Computed values

Calculations on ZnNi2O3(O2) (Pmmn, orthorhombic) with r2SCAN+U+rVV10 yield a principal EFG component Vzz at the Zn site of 12.2 ×10²¹ V/m², an EFG asymmetry parameter η at the Zn site of 0.80, a Zn quadrupolar coupling magnitude of 35.9 MHz, a highest NQR transition frequency for Zn of 9.83 MHz, a principal EFG component Vzz at the Ni site of 3.77 ×10²¹ V/m² and an EFG asymmetry parameter η at the Ni site of 0.36.

With DFT (r2SCAN), we obtain for Mn2TiS4 (C2/m, monoclinic) a principal EFG component Vzz at the Mn site of -1.17 ×10²¹ V/m², an EFG asymmetry parameter η at the Mn site of 0.27, a Mn quadrupolar coupling magnitude of 9.31 MHz, a highest NQR transition frequency for Mn of 2.75 MHz, a principal EFG component Vzz at the Ti site of -2.85 ×10²¹ V/m² and an EFG asymmetry parameter η at the Ti site of 0.27.